Crystal & Space group & Case & Functional & Result \\
\hline
NiCoSi$_4$ & R$\bar{3}$m, no. 166 & point defect $\mathrm{As_{Si}}$ (10-fold site), 25% As doping & DFT (LDA) & a 3.827 Å; unit-cell parameter c 18.82 Å; ⟨d$_{NN}$⟩ (dopant site, 10-fold coordination) 2.589 Å; change in average atomic volume 6.511 % \\
W$_2$TaCN$_2$ & Cm, no. 8 & - & DFT-PBE & a 7.626 Å; length of lattice vector b 2.923 Å; unit-cell parameter c 5.825 Å; interaxial angle β in the conventional cell 102.0 degrees \\
tetragonal LiH$_2$N & - & point defect $\mathrm{C_{N}}$, 25% C doping & DFT-r2SCAN & a 5.001 Å; unit-cell parameter c 10.34 Å; ⟨d$_{NN}$⟩ (dopant site, 2-fold coordination) 1.108 Å; change in average atomic volume 4.853 % \\
In$_4$Te$_2$SeS & P3m1, no. 156 & point defect $\mathrm{P_{S}}$, 1 of 4 replaced & PBE+D3(BJ) & a 4.151 Å; unit-cell parameter c 16.80 Å; ⟨d$_{NN}$⟩ (dopant site, 3-fold coordination) 2.559 Å; change in average atomic volume -0.573 % \\
Cr$_2$O$_3$ & R$\bar{3}$c, no. 167 & point defect $\mathrm{Cl_{O}}$, 1 of 24 replaced & DFT-PBEsol & a 4.882 Å; unit-cell parameter c 13.89 Å; ⟨d$_{NN}$⟩ (dopant site, 4-fold coordination) 2.207 Å; change in average atomic volume 2.697 % \\
Ga$_2$ZnS$_4$ & - & point defect $\mathrm{Al_{Zn}}$ in a sheet, 1 of 4 replaced & DFT-PBEsol & a 3.679 Å; out-of-plane distance between the outermost atoms 9.028 Å; ⟨d$_{NN}$⟩ (dopant site, 6-fold coordination) 2.421 Å; per-atom area change ΔA/A$_0$ 1.317 % \\
ordered Mg$_{0.5}$Zn$_{0.5}$Se & R3m, no. 160 & - & DFT-PBE & a 4.141 Å; unit-cell parameter c 20.36 Å; theoretical density 4.081 g/cm3; avg. NN distance r$_{NN}$ 2.509 Å; shortest interatomic distance d$_{min}$ 2.479 Å \\
ordered Si$_{0.5}$Ge$_{2.5}$N$_4$ & Pm, no. 6 & point defect $\mathrm{Ga_{Ge}}$ (site 5 of 5), 1 of 10 replaced & DFT-PBEsol & a 7.993 Å; length of lattice vector b 3.054 Å; unit-cell parameter c 8.025 Å; ⟨d$_{NN}$⟩ (dopant site, 4-fold coordination) 1.893 Å; change in average atomic volume 0.853 % \\
GeSi$_3$C$_3$Sn & P3m1, no. 156 & point defect $\mathrm{In_{Ge}}$, 1 of 4 replaced & DFT-PBE & a 3.338 Å; unit-cell parameter c 11.90 Å; ⟨d$_{NN}$⟩ (dopant site, 4-fold coordination) 2.690 Å; change in average atomic volume 0.186 % \\
Zn$_2$HgCdS$_4$ & R3m, no. 160 & - & DFT-PBEsol & a 3.949 Å; unit-cell parameter c 39.21 Å \\
NbTaO$_5$ & Pm, no. 6 & - & DFT-PBE & a 3.867 Å; length of lattice vector b 3.881 Å; unit-cell parameter c 6.839 Å \\
NbHfN$_2$ & P$\bar{6}$m2, no. 187 & - & DFT-PBE & a 3.053 Å; unit-cell parameter c 5.561 Å; theoretical density 11.08 g/cm3; avg. NN distance r$_{NN}$ 2.233 Å; shortest interatomic distance d$_{min}$ 2.221 Å \\